Within HSE06, N-decorated O vacancy near the interface of amorphous Al₂O₃ on amorphous InGaZnO₄ (z = 1.2 Å into amorphous Al₂O₃, with z = 0 at interface 1) (remark: one site in one model; the glass itself may hold the carrier; includes a wider rearrangement of the stack; this method missed its lab check) is found to have a (+2/0) charge transition level above the a-InGaZnO₄ VBM of 1.84 eV.
an O vacancy with added 2 H near the interface of amorphous SiO₂ on amorphous InGaZnO₄ (model 2) (z = 0.4 Å into amorphous SiO₂, with z = 0 at interface 1) was studied in r2SCAN (remark: one site in one model; one charge is only metastable; includes a wider rearrangement of the stack; the same calculation in HSE06 missed its lab check), where its (+2/0) charge transition level above the a-InGaZnO₄ VBM equals 2.06 eV.
near-interfacial V_O in an amorphous HfO₂/InGaZnO₄ bilayer, both layers amorphous (6.4 Å deep in the a-InGaZnO₄ layer measured from interface 1, bonded to 1 Ga, 2 In and 1 Zn) was studied in HSE06 (remark: one site in one model; a metastable level; the glass itself may hold the carrier; this method missed its lab check), where its (+1/0) charge transition level above the a-InGaZnO₄ VBM equals 1.98 eV, its energy from the +1/0 transition level up to the amorphous InGaZnO₄ CBM equals 0.65 eV, its (+1/0) charge transition level above the a-HfO₂ VBM equals 1.74 eV and its energy from the +1/0 transition level up to the amorphous HfO₂ CBM equals 3.81 eV.